Calculated properties

Ti4AgIn3 [I4/mmm], neutral In vacancy (next to 4 In and 8 Ti), 32-atom cell, from the pure elements
functional: PET-OMat-S (machine-learned potential)
formation energy: 1.89 eV

Cu2OCl2 [Fddd], S substituting for Cl, 12.5% S
functional: PBEsol
density of states within about 0.4 eV of the Fermi level: 0.609 states/eV per atom